Simulation summary

| formula | space group | functional | remark | energy of formation [eV per atom] |
|---|---|---|---|---|
| Mg2TiRh4In | P4/mmm | HSE06 | doubtful: it includes the strain energy of another functional's geometry | -0.9 |